DFT results

At the r2SCAN + harmonic transition-state theory level, the •Si≡O3 defect near the interface of SiO<sub>2</sub> on Si-strained Si<sub>0.5</sub>Ge<sub>0.5</sub>(001) (3.6 Å into the amorphous SiO2 from interface 2, total charge 0, reaction: Si• + H2S → Si-SH + H) (remark: one path at one site in one model; an end point may not be fully relaxed; only H's modes are counted, with one too many at the saddle; no tunnelling; not checked against measurements) shows a forward kinetic isotope effect, k<sub>H</sub>/k<sub>D</sub>, at 125 °C of 2.8, a forward kinetic isotope effect, k<sub>H</sub>/k<sub>D</sub>, at 400 °C of 1.6, a kinetic isotope effect on the reverse rate constant, k<sub>H</sub>/k<sub>D</sub>, at 125 °C of 0.9 and a kinetic isotope effect on the reverse rate constant, k<sub>H</sub>/k<sub>D</sub>, at 400 °C of 1.0. According to r2SCAN + harmonic transition-state theory, Ge dangling-bond defect of the Ge_2O≡Ge type near the interface of HfO<sub>2</sub> on Ge(001) (0.4 Å into the Ge from interface 2, the lower (001) face of Ge against HfO2, total charge 0, reaction: Ge-H → bare Ge + H in a nearby bond) (remark: one path at one site in one model; only H's modes are counted; no tunnelling; not checked against measurements) has a forward kinetic isotope effect, k<sub>H</sub>/k<sub>D</sub>, at 125 °C of 1.9, a forward kinetic isotope effect, k<sub>H</sub>/k<sub>D</sub>, at 400 °C of 1.6, a kinetic isotope effect on the reverse rate constant, k<sub>H</sub>/k<sub>D</sub>, at 125 °C of 1.6 and a kinetic isotope effect on the reverse rate constant, k<sub>H</sub>/k<sub>D</sub>, at 400 °C of 1.5. According to r2SCAN + harmonic transition-state theory, a Si dangling bond (backed by two Si and one Ge, a centre of the Pb family) near the interface of SiO<sub>2</sub>/Si<sub>0.75</sub>Ge<sub>0.25</sub>(001) strained to Si (0.9 Å into the Si0.75Ge0.25 from interface 1, total charge 0, reaction: Si-H + H2S → Si-SH + H2) (remark: one path at one site in one model; the reactants have a lower arrangement; only H's modes are counted; no tunnelling; not checked against measurements) has a forward kinetic isotope effect, k<sub>H</sub>/k<sub>D</sub>, at 125 °C of 3.0 and a forward kinetic isotope effect, k<sub>H</sub>/k<sub>D</sub>, at 400 °C of 2.1. According to r2SCAN + harmonic transition-state theory, a Si dangling bond (backed by three N) near the SiO<sub>2</sub>/Si<sub>3</sub>N<sub>4</sub> interface (6.8 Å into the amorphous Si3N4 from interface 1, total charge 0, reaction: Si-H → bare Si + H on a nearby anion) (remark: one path at one site in one model; only H's modes are counted, with one too many at the saddle; no tunnelling; not checked against measurements) has a forward kinetic isotope effect, k<sub>H</sub>/k<sub>D</sub>, at 125 °C of 0.9, a forward kinetic isotope effect, k<sub>H</sub>/k<sub>D</sub>, at 400 °C of 1.0, a kinetic isotope effect on the reverse rate constant, k<sub>H</sub>/k<sub>D</sub>, at 125 °C of 1.6 and a kinetic isotope effect on the reverse rate constant, k<sub>H</sub>/k<sub>D</sub>, at 400 °C of 1.3. At the r2SCAN + harmonic transition-state theory level, an O vacancy near the interface of HfO2/SiO2 on Si(001) (model 2) (2.6 Å into the amorphous SiO2 from interface 1, the upper (001) face of Si against SiO2, total charge 0, reaction: Si-Si + H2O → Si-OH + H-Si) (remark: one path at one site in one model; may include a change elsewhere in the stack; only H's modes are counted, with one too many at the saddle; no tunnelling; not checked against measurements) shows a forward kinetic isotope effect, k<sub>H</sub>/k<sub>D</sub>, at 125 °C of 1.1, a forward kinetic isotope effect, k<sub>H</sub>/k<sub>D</sub>, at 400 °C of 1.1, a kinetic isotope effect on the reverse rate constant, k<sub>H</sub>/k<sub>D</sub>, at 125 °C of 0.6 and a kinetic isotope effect on the reverse rate constant, k<sub>H</sub>/k<sub>D</sub>, at 400 °C of 0.8. At the r2SCAN + harmonic transition-state theory level, a regular interfacial Si-N bond at polar 4H-SiC faces covered by nitrided SiO<sub>2</sub> (0.3 Å into the amorphous SiO2 from interface 1, the Si face, (0001), of 4H-SiC against nitrided SiO2, total charge 0, reaction: among the atoms of Si-N + HCl, a step that breaks Si-C and Cl-H and forms Si-Cl, Si-C and N-H) (remark: one path at one site in one model; a more direct path may be much lower; more than one step, with one saddle converged; the reactants have a lower arrangement; only H's modes are counted; no tunnelling; not checked against measurements) shows a forward kinetic isotope effect, k<sub>H</sub>/k<sub>D</sub>, at 125 °C of 2.0 and a forward kinetic isotope effect, k<sub>H</sub>/k<sub>D</sub>, at 400 °C of 1.7. At the r2SCAN + harmonic transition-state theory level, a Si dangling bond backed by two O and one Si near the SiO<sub>2</sub>/Si(111) interface (1.4 Å into the amorphous SiO2 from interface 1, total charge 0, reaction: Si-H + H2O → Si-OH + H2) (remark: one path at one site in one model; only H's modes are counted; no tunnelling; not checked against measurements) shows a forward kinetic isotope effect, k<sub>H</sub>/k<sub>D</sub>, at 125 °C of 4.3, a forward kinetic isotope effect, k<sub>H</sub>/k<sub>D</sub>, at 400 °C of 2.6, a kinetic isotope effect on the reverse rate constant, k<sub>H</sub>/k<sub>D</sub>, at 125 °C of 2.0 and a kinetic isotope effect on the reverse rate constant, k<sub>H</sub>/k<sub>D</sub>, at 400 °C of 2.0. At the r2SCAN + harmonic transition-state theory level, regular Si-Si bonding site near the interface of Si(001) with Si<sub>4</sub>O<sub>5</sub>N<sub>2</sub> (1.0 Å into the Si from interface 1, total charge 0, reaction: Si-Si + H2S → Si-SH + H-Si) (remark: one path at one site in one model; only H's modes are counted; no tunnelling; not checked against measurements) shows a forward kinetic isotope effect, k<sub>H</sub>/k<sub>D</sub>, at 125 °C of 2.7, a forward kinetic isotope effect, k<sub>H</sub>/k<sub>D</sub>, at 400 °C of 2.0, a kinetic isotope effect on the reverse rate constant, k<sub>H</sub>/k<sub>D</sub>, at 125 °C of 1.9 and a kinetic isotope effect on the reverse rate constant, k<sub>H</sub>/k<sub>D</sub>, at 400 °C of 1.6.